Calculated properties

| crystal | symmetry | case | method | remark | result | lab value |
|---|---|---|---|---|---|---|
| ZnSe (zinc selenide) | - | starting from the zincblende phase | HSE06 | doubtful: it includes the strain energy of another functional's geometry | formation enthalpy -0.9 eV/atom | formation enthalpy = -159.1 kJ/mol (298 K) |
| Cd3HgTe4 (cadmium mercury telluride) | Pm-3m | - | LDA | - | mean atomic volume 27 Å3/atom | - |
| NiAg5In4 | C2/m | - | PET-OMat-S (machine-learned potential) | - | lowest Γ-point phonon frequency excluding acoustic modes (imaginary reported as negative) 29.41 cm^-1 | - |
| Ag4CuCl5 (silver copper chloride) | R3m | - | HSE06 | - | calculated energy gap 2.1 eV | - |
| Na2SeS | P63mc | - | r2SCAN | - | hole eff. mass (directional harmonic avg.) 0.831 m₀ | - |
| Kr (krypton) | Fm-3m | at 3 gigapascals | r2SCAN+D3(BJ) | - | calculated energy gap 8.3 eV | Kr (solid) at ambient pressure: band gap = 11.6 eV (ionization to conduction band bottom) |
| Nb-Fe-Ir-Ni compound NbFeIrNi | Pmmm | -4.5% equibiaxial strain in (001) | PET-OMat-S (machine-learned potential) | - | mean atomic volume 13 Å3/atom | - |
| thortveitite-type indium disilicate | - | -1.5% equibiaxial strain in (010) | AK13 | doubtful | hole eff. mass (directional harmonic avg.) 3.026 m₀ | - |
| HFeOSe | Pm | -1% equibiaxial strain in (010) | PBEsol | doubtful | spin polarization P close to the Fermi level -17.81 % | - |
| TaSe2 | P21/c | - | LDA | - | density of states within about 0.4 eV of the Fermi energy 0.492 states/eV per atom | - |
| RhSeBr | P3m1 | - | BEEF-vdW | - | hole eff. mass (directional harmonic avg.) 1.630 m₀; isotropic shear modulus μ (Hill approximation) 11.49 GPa; aggregate Young's modulus Y (VRH) 29.58 GPa; elastic tensor component C11 88.11 GPa; elastic tensor component C12 24.65 GPa | - |
| W2MoReSe8 (tungsten molybdenum rhenium selenide) | Imm2 | (010) plane strained biaxially by +3%, remaining dimensions unchanged | optB88-vdW | - | density of states within about 0.4 eV of the Fermi energy 0.287 states/eV per atom | - |
| Hf2Zr4MnSn2 | Amm2 | - | PBEsol | - | bulk modulus K 117 GPa | - |
| C18H10Se2 | P21/c | - | GW (G0W0 from r2SCAN) | - | calculated energy gap 3.8 eV | - |
| HfMnGaC (hafnium manganese gallium carbide) | P-6m2 | moments aligned ferromagnetically | PBEsol | - | a 3.090 Å; cell parameter along the c axis 12.77 Å; mass density 9.918 g cm⁻³; mean nearest-neighbour (NN) spacing 2.232 Å | - |
| FrRb2TaTe4 (francium rubidium tantalum telluride) | P-42m | P222-ordered, unlike-pair fraction 67% | HSE06 | - | calculated energy gap 2.1 eV | - |
| In2Ga2BAs5 | R3m | -1.5% equibiaxial strain in (0001) | PBEsol | - | mean atomic volume 23 Å3/atom | - |
| Ti-Ta compound Ti5Ta | P-62m | - | r2SCAN | - | density of states within about 0.2 eV of the Fermi energy 1.338 states/eV per atom | - |
| InGa6P4Sb3 | Cm | uniaxial strain ∥ [010]: +1.5%, transverse dimensions constant | r2SCAN | - | median optical transition energy 3.741 eV; strain energy per atom 1.941 meV per atom; applied uniaxial stress (σ > 0 for tension) 1.815 GPa | - |
| Ag4Hg2Sn2SOTe6 | Cm | - | PBEsol | - | calculated energy gap 0.0 eV | - |
| Rb2KAg3Sb2 (rubidium potassium silver antimonide) | R-3m | +2% equibiaxial strain in (10-10) | PET-OMat-S (machine-learned potential) | - | strain energy per atom 1.641 meV per atom; mean biaxial stress (tension positive) 0.373 GPa | - |
| Eu-Au-Ag-Sn compound Eu2Au4AgSn3 | P-4m2 | - | r2SCAN | - | mean atomic volume 24 Å3/atom | - |
| Rh-Pt-Al compound Rh5PtAl6 | Cmmm | - | HSE12 | - | calculated energy gap 0.0 eV | - |
| NaBaAs (sodium barium arsenide) | P-62m | - | PBEsol | - | bulk modulus K 33 GPa | - |
| Pb3Ti2O5F4 | I4/mmm | at 8 GPa | r2SCAN | - | effective mass of electrons 0.65 m₀ | - |
| Sn4SSeTe2 | Cmmm | - | PET-OMAD-S (machine-learned potential) | - | formation enthalpy -0.3 eV/atom | - |
| CdGa2O4 (cadmium gallate) | R3m | - | PBEsol | - | formation enthalpy -1.7 eV/atom | CdGa2O4 (Fd-3m): formation enthalpy = -324.1 kcal/mol (298 K) |
| Al3P2As | P3m1 | at 2 gigapascals | PBEsol | - | calculated minimum direct band gap 2.369 eV | - |
| Nb-W compound NbW7 | P4/mmm | at 16 gigapascals | OFR2 | - | density of states within about 0.2 eV of the Fermi energy 0.362 states/eV per atom | - |
| InB4NP4 | R3m | - | r2SCAN | - | mass density 3.822 g cm⁻³; mean nearest-neighbour (NN) spacing 1.908 Å; a 3.044 Å; cell parameter along the c axis 48.07 Å; average In-site bond length (4 nearest neighbors) 2.954 Å | - |
| Mn6Al5Ge (manganese aluminum germanide) | Cmmm | - | PET-OMat-S (machine-learned potential) | - | lowest Γ-point phonon frequency excluding acoustic modes (imaginary reported as negative) -38.59 cm^-1 | - |
| InGa2Sc3N6 | Amm2 | +1% biaxial strain in the (001) plane | HSE06 | - | calculated minimum direct band gap 1.369 eV | - |